First-principles data

vdW-DF-cx predicts that Ta substituting for Ti in Ti2C [I41/amd] (1 in 16) (remark: doubtful: it includes the strain energy of another functional's geometry) has a substitution energy E_sub of 0.21 eV.